At the r2SCAN+rVV10 level, tin-doped o-Hf0.5Zr0.5O2 (Pbcn), dopant content 18.8% of cation sites (zero stress, one Hf13Zr13Sn6O64 special quasirandom structure (SQS)) shows an average AIM (Bader) charge of Sn of 2.61 e, an average AIM (Bader) charge of Hf of 2.74 e, an average AIM (Bader) charge of Zr of 2.71 e and an average AIM (Bader) charge of O of -1.35 e.
At the transition-state theory on r2SCAN+rVV10 level, the reaction MeSO3H → CH3O3S* + H* (by C-H scission; MeSO3H = methanesulfonic acid) on clean (110) facet of W (1.13 nm² supercell, gas pressure 10 Pa) (remark: this method missed its lab check on sticking probabilities; a lower path may exist; a lower, reacted state exists; assumes that the H is carried off; with estimated vibrations) shows a log10 of the net rate per site in s⁻¹ at 150 °C, ignoring competing reactions of 4.4, a log10 of the net rate per site in s⁻¹ at 250 °C, ignoring competing reactions of 4.3, a log10 of the net rate per site in s⁻¹ at 350 °C, ignoring competing reactions of 4.1 and a log10 of the net rate per site in s⁻¹ at 450 °C, ignoring competing reactions of 3.7.
At the GGA-PBEsol level, the band of the Si-O stretch of OH bonded to Si (mixed with the motion of the slab's own bonds; the lower in wavenumber of 2 such; 2 modes per cell) at the reacting site after the step O-H* + O-HfCl3* → (O)2HfCl2* + HCl (earlier: HfCl4 binds at O-H and loses Cl as HCl) on amorphous SiO2 with 4.1 OH per nm² (1.5 nm² cell) (remark: not checked against measurements; one small patch, and a learned potential made the glass; the product may have lower forms; rough, from few k-points) shows a sum of the two in-plane components of the infrared intensity per cell of 190 km/mol.
At the optB86b-vdW on r2SCAN geometries level, Pd migration by the vacancy mechanism in TiSi2 (space group Fddd) (on Si's site, paired with a vacancy of Si, axes a < b < c) (remark: not checked against measurements) shows an E_b(solute–vacancy), with E_b > 0 for attraction of 0.70 eV.
At the a mean-field microkinetic model on r2SCAN+rVV10//rev-vdW-DF2 (worse than guessing on published processes) level, thermal ALD of RuSi on Ru/Si-terminated CsCl-type RuSi(110) from Ru(dmbd)(CO)3, then SiH4, then H2 (doses: 10 Pa for 2 s then 100 Pa for 10 s then 100 Pa for 10 s, with 5 s purges, dmbd: 2,3-dimethylbutadiene) (remark: this model missed its lab check; growth from the precursor alone may be false; the model has no sink for the precursor's carbon, so any that stays limits growth; no growth of RuSi, with solid SiO2 favoured; that may be false, as this functional puts deposition too far uphill) shows a net areal density of Ru atoms added per cycle at 100 °C of 0.00 atoms/nm² and a net areal density of Si atoms added per cycle at 100 °C of 0.00 atoms/nm².
According to ωB97X-D3(BJ), gaseous V(SH)⁺ (quartet, cation of: (sulfanyl)vanadium) has a harmonic normal-mode frequency no. 1 of 3 counted from the lowest of 464 cm^-1, a harmonic normal-mode frequency no. 2 of 3 counted from the lowest of 530 cm^-1 and a harmonic normal-mode frequency no. 3 of 3 counted from the lowest of 2703 cm^-1.
At the optB86b-vdW on r2SCAN geometries level, Cu vacancy (V_Cu) diffusion in Cu (space group Fm-3m, no. 225) (host-atom diffusion) shows an activation energy of diffusion with equilibrium vacancies of 1.87 eV.
At the r2SCAN meta-GGA level, a V_O defect in the vicinity of the polar-face 4H-SiC/nitrided SiO2 interface (in amorphous SiO2, 1.5 Å from interface 2 (nitrided SiO2 on C-face 4H-SiC(000-1)), site bonded to 2 Si) (remark: one site in one model; the same calculation in HSE06 missed its lab check) shows a Fermi level above the 4H-SiC VBM at which charge states +2 and 0 have equal formation energy of 0.21 eV.
At the DD-RSH-CAM level, Cr_Ga in α-GaN (remark: less sure for a partly filled d or f shell; this method missed its lab check) shows a (+/0) CTL above the VBM of 1.93 eV, a (+/0) CTL below the CBM of 1.71 eV, a (0/-) CTL above the VBM of 3.25 eV and a (0/-) CTL below the CBM of 0.38 eV.
According to r2SCAN molecular dynamics, the Ge recoil in ordered Si0.5Ge0.5 (space group F-43m, no. 216) (4-fold coordinated by Si, 144 atoms in the cell, 0 K, knock-on direction ≈3° from [-1-1-1] and 3° from an outward bond vector, Si atom 2.4 Å ahead and 0.1 Å off that line, one run with recoil energy 11.9 eV) has a distance between the recoiling atom and its original site 58.99 fs into the recoil of 1.33 Å, a distance between the recoiling atom and its original site 89.66 fs into the recoil of 1.46 Å, a distance between the recoiling atom and its original site 134.06 fs into the recoil of 1.61 Å, a distance between the recoiling atom and its original site 198.65 fs into the recoil of 1.71 Å, a distance between the recoiling atom and its original site 298.02 fs into the recoil of 1.57 Å and a distance between the recoiling atom and its original site 447.07 fs into the recoil of 1.89 Å.
At the scalar-relativistic Hartree-Fock level, an isolated pair of neutral Kr and Tc atoms (lowest electronic state found, head-on collision, by centre-of-mass energy) (remark: not checked against measurements) shows a distance of closest approach at 1000 eV of 0.645 Å and a distance of closest approach at 3000 eV of 0.4627 Å.
At the r2SCAN + Boltzmann transport with a constant relaxation time level, PdBe5 (space group F-43m, no. 216) (relaxed using the r2SCAN functional) (remark: this method missed its lab check on Hall coefficients for a constant mean free path) shows an ordinary low-field Hall coefficient R_H at 295 K (negative for electrons) of 19.9 ×10⁻¹⁰ m³/C.
According to r2SCAN+rVV10//rev-vdW-DF2, the reaction Ru(EtCp)(dmpd)* → Ru(dmpd)* + (EtCp)* on Ru(0001) precovered with 7.5 O per nm² (1.59 nm² cell, dmpd: 2,4-dimethylpentadienyl) (remark: the same calculation in rev-vdW-DF2 missed its lab check on clean surfaces' barriers; DFT didn't follow the whole path) has an energy barrier for the surface reaction from the adsorbed initial state of 1.57 eV.
According to HSE06 hybrid DFT, La_Hf in monoclinic HfO2 (total magnetic moment 2 μB for q = +1 and 1 μB for q = 0) (remark: the same atoms are lower as another defect; from an extrapolated curve; such barriers missed their lab check, and real ones can be far lower) has a ΔE_b for electron capture, q = +1 (classical, from potential energy curves along the configuration coordinate) of 2.48 eV.
At the optB88-vdW//rev-vdW-DF2 level, the reaction Ti(NH2)F3* → TiF3* + NH2* on N/Ti-terminated TiN(100) (remark: this method puts whole depositions too far uphill) shows a reaction energy E_rxn, non-interacting separate adsorbates of 1.77 eV.
According to r2SCAN meta-GGA, Ga solute atom at the [001] symmetric tilt Σ5 (310) grain boundary in face-centred cubic Ag (A = 1.07 nm² per solute) (remark: only its sign was checked against measurements) has a change in ideal work of separation per segregant atom, Rice-Wang thermodynamic model, segregant remaining at its as-fractured site (negative if embrittling) of 0.03 eV and a change in work of separation per unit area (solute left in its as-cleaved position) of 0.00 J/m^2.
According to r2SCAN meta-GGA, oxygen interstitial defect in amorphous In-Ga-Zn oxide of metal composition In:Ga:Zn = 2:1:2 (local structure when q = 0: peroxide unit, O–Ga/O–In = 2.05/2.24 Å for one O and 1.91/2.21 Å for the other, E_C − E_F = 0, energy referred to ½O2) (remark: a learned potential made the glass; not checked against measurements, and a related check on crystals missed; a single hole may be bound too weakly; one site in one model) has a defect formation energy E^f[X^q] for q = -1 of 0.34 eV.
According to PBEsol ΔSCF on r2SCAN+rVV10 geometries, a Cl atom (bonded to 3 Y of the surface) of reacted MoO2Cl2 (split into ClMoO2 (on O and Y) and Cl (on Y)) on adsorbate-free Y2O3(111) in the bixbyite structure (0.52 nm⁻² coverage) (remark: not checked against measurements; other products may be lower) has a Cl 2p3/2 binding energy shift relative to Cl bonded to Mo in gas-phase MoO2Cl2 of -3.34 eV.
At the HSE06 hybrid DFT level, substitutional N at the O site in a-InGaZnO with In:Ga:Zn = 5:1:6 (at an O site originally bonded to Zn at 1.97 Å, In at 2.05 Å, In at 2.12 Å, Zn at 2.33 Å, Fermi level at the conduction band minimum, against ½N2 and ½O2) (remark: a learned potential made the glass; not checked against measurements, and a related check on crystals missed; one site in one model) shows a defect formation energy E^f[X^q] for q = +1 of 5.19 eV and a defect formation energy E^f[X^q] for q = -1 of 3.91 eV.
According to DFT-LDA, polar orthorhombic Hf0.25Zr0.75O2 (space group 29) with cation-site Sr at 3.12% and compensating O vacancies on 1.56% of the O sublattice (stress-free, one Zr24Hf7SrO63 SQS, monodomain, 1 = long axis, 3 = polarization direction with fluorite as the nonpolar reference) (remark: not checked against measurements) has a piezoelectric stress constant e33 of -1.69 C m⁻², a piezoelectric stress constant e31 of -1.04 C m⁻², a piezoelectric stress constant e32 of -1.71 C m⁻², a piezoelectric stress constant e15 of -0.15 C m⁻² and a piezoelectric stress constant e24 of 0.69 C m⁻².
According to HISS, V_Al in corundum (Al2O3) (total magnetization (μB): 2 for q = -1, 1 for q = -2, metastable minimum for q = -1) (remark: such values missed their lab check) has a photoluminescence linewidth at 0 K for recombination of a conduction-band electron with the defect in charge state -1 of 0.84 eV.
At the ωB97M-V/C-PCM//B3LYP-D4 level, the Si-N bond-breaking reaction in wet etching of silicon nitride (modeled as a SiF3-NHSiH3 cluster) by aqueous HF2⁻ with NH4⁺ (1 M pre-complexed etchant, +3 explicit H2O, associative route) (remark: this method missed its lab check) shows a ΔG_RC relative to isolated reactants (T = 25 °C) of 29.6 kJ mol⁻¹, a Gibbs free energy of the first intermediate (adduct) relative to the separated reactants at 25 °C of -12.9 kJ mol⁻¹, a free energy at 25 °C of the second activated complex (2 hydrogen transfers) relative to the sum of the individual reactant free energies of 18.5 kJ mol⁻¹, a relative free energy at 25 °C of the adduct formed as the second intermediate, with the sum of the isolated reactants set to zero of -3.2 kJ mol⁻¹, a free energy of the Si–F bond-forming transition state TS3 relative to the isolated reactants at 25 °C of 3.3 kJ mol⁻¹ and a ΔG(separated reactants → adduct IM3) at 25 °C of -77.8 kJ mol⁻¹.
At the B2GP-PLYP-D3(BJ)//ωB97X-D3(BJ) level, the gas-phase dissociative electron attachment e⁻ + NiCl2(OMe2) → NiCl(OMe2)⁻ (as loosely held pieces) + Cl (remark: not checked against measurements; a ground state's spin is unsure) shows a thermochemical threshold E_th(0 K) of 3.38 eV.
According to LC-ωPBE-D3(BJ)/SMD//B3LYP-D4 with no outer waters and a literature proton hydration energy, the formation of the [TaCl2(OH)4]⁻ anion by H⁺ release from aqueous [TaCl2(OH)3(H2O)] (remark: the same calculation in ωB97M-V/SMD missed its lab check; the method's mean absolute error on like measurements is 4.1 log units) has a pKa (25 °C) of 1.6.